According to r2SCAN meta-GGA, a (310)-oriented surface of CaNd2Os3Si9 (space group Fmm2) has a specific surface energy of 1.41 J/m².

According to r2SCAN meta-GGA, the (01-11) surface of Li2InTe2 (space group P-3m1) has a specific surface energy of 0.23 J/m².